Computed values

r2SCAN+rVV10 run on non-crystalline Al2O3 with 7.2 F atoms per square nanometre, reaction Al* + 3 F* + 2 Si(CH3)3(OCH3)(g) → Al vacancy + AlF(OCH3)2(g) + 2 SiF(CH3)3(g) at a top Al atom (originally bonded to 2 O and 2 F), 1.11 nm² surface cell (remark: this method missed its lab check on which materials etch; one patch of a glass that a learned potential made; the surface is metastable, as it has a lower form) finished: overall reaction energy per atom removed = 3.24 eV
LAK on r2SCAN geometries run on amorphous multicomponent oxide with In, Ga and Zn cations in a mole ratio of 5:1:3, O atom (neighbours Zn at 2.08 Å (which has 4 O), In at 2.17 Å (4 O), In at 2.22 Å (5 O), In at 2.35 Å (5 O); 2.0 Å from the defect) at an O vacancy (charge +1; the missing O was bonded to 4 In; nearest metals In at 1.9 Å, In at 2.1 Å, In at 2.1 Å, In at 2.5 Å and Zn at 3.2 Å) (remark: a learned potential made the glass; the structure isn't a minimum in HSE06; it may ionize in a larger cell; this form is never the stable one in HSE06) finished: integrated s spin density within the atom's PAW sphere = 0.008 electrons, p component of the local spin magnetization in the PAW sphere = 0.055 electrons
r2SCAN on HSE06 geometries run on monoclinic ZrO2 (space group P21/c, #14), oxygen divacancy, charge -1, spin 1/2, on the O site with 4 Zr at a mean 2.21 Å and the O site with 4 Zr at a mean 2.21 Å, about Ci symmetry, nucleus: O with 3 Zr at 2.06 to 2.12 Å, 2.06 Å from the atom with the most spin, mean of 2 alike (remark: in a test radical the isotropic part was over 25% off the all-electron value) finished: a_iso(¹⁷O) = 1.00 MHz, A_dip(¹⁷O) (A∥ = A_iso + 2A_dip) = -1.60 MHz
PBE0-D3(BJ)/SMD//B3LYP-D4 run on the aqueous cleavage of the B-O bond of B(OH)2-OSi(OH)3 (a cluster model of borosilicate glass) by HF2⁻ with NH4⁺, 3 further explicit waters, etchant at 1 mol/L, its parts already together, associative path (remark: this method missed its lab check) finished: largest free energy barrier at 25 °C measured from the reactants or any preceding minimum = 38.0 kJ mol⁻¹, log10 of the Eyring rate constant per bond (s⁻¹) at 25 °C and 1 M preassociated etchant = 6.1